Calculated properties

r²SCAN+rVV10 predicts that a Si atom (in F3Si; bonded to 3 F, and to O of the surface) of reacted SiF4 (split into F3Si (on O) and F (on In)) on bare (111) surface of cubic bixbyite In2O3 (surface concentration Γ = 0.56 nm⁻²) (remark: other products may be lower) has an interatomic distance between bonded Si and F atoms of 1.57 angstrom, a Si–O bond length to the surface of 1.61 angstrom and a vertical position with respect to the top non-H surface atom prior to adsorption of 1.8 angstrom.